DFT results

NbC2H6SeCl5 [Cmc2_1]
functional: r2SCAN+rVV10
mean Bader basin volume (Nb): 11.2 Å³
mean Bader basin volume (C): 11.4 Å³
mean Bader basin volume (H): 6.3 Å³
mean Bader basin volume (Se): 27.5 Å³
mean Bader basin volume (Cl): 30.7 Å³